Computed values

Pd3Cd3Sb2 (Pm, #6), +3% biaxial strain in the (010) plane
functional: revPBE
remark: doubtful: it includes the strain energy of another functional's geometry
energy relative to the unstrained cell: -5.824 meV/atom

ordered CdS0.5Se0.5 (P4/mmm, #123), +1.6% uniaxial strain along [001], other dimensions held
functional: PBEsol
remark: without LO-TO splitting
highest zone-center phonon frequency: 184 cm⁻¹

RbBr (Pm-3m, #221), +6.75% shear strain between [001] and [110]
functional: PBEsol
calculated band gap: 4.03 eV
experiment: unstrained RbBr (rock salt, Fm-3m): band gap = 7.2 eV (mostly low-temperature values)

FePtNi (P3m1, #156), +2% biaxial strain in the (0001) plane
functional: LDA
net magnetic moment: 1.23 μB per atom

Sc2InN3 (P-3m1, #164)
functional: PBE
static dielectric constant: 49.9

hexagonal K3Sb
functional: PBE0
calculated band gap: 1.50 eV
experiment: band gap = 1.1 eV (hexagonal, Na3As type, n-type)

TaVN2 (P4/mmm, #123)
functional: PBE
net magnetic moment: 0.32 μB per atom

ordered In0.75Ga0.25As0.5Sb0.5 (R3m, #160)
functional: PBE
volume: 31.4 Å³ per atom

ordered Zr0.5Ti0.5O2 (Pc, #7), +1.5% uniaxial strain along [100]
functional: PET-MAD-S 1.6+D3(BJ) (machine-learned potential)
energy relative to the unstrained cell: 1.936 meV/atom
uniaxial stress, positive in tension: 3.817 GPa

Ag2PbSnTe4 (I-4, #82)
functional: r²SCAN
calculated smallest direct gap: 0.834 eV

ordered Ga0.5Al0.5P (P-4m2, #115), +2% biaxial strain in the (001) plane, other dimensions held
functional: PET-OMAD-S (machine-learned potential)
energy relative to the unstrained cell: 8.766 meV/atom
mean in-plane stress, positive in tension: 3.329 GPa

Cd4HgS5 (Cm)
functional: vdW-DF-C09
hole mass (harmonic mean over directions): 0.234 m_e